DFT results

GGA-PBEsol gives Au2HgMg3 (P4/mmm) a density of states within about 0.2 eV of the Fermi level of 0.281 states/eV per atom. r2SCAN meta-GGA predicts that AuBr3Fr4 (Cmmm) has an onset of strong absorption (10 per μm) of 3.730 eV, a reflectance at 589 nm of 8.607 %, a refractive index at 589 nm of 1.830, an extinction coefficient at 589 nm of 0.000, a refractive index at 193 nm of 1.786 and an extinction coefficient at 193 nm of 0.508.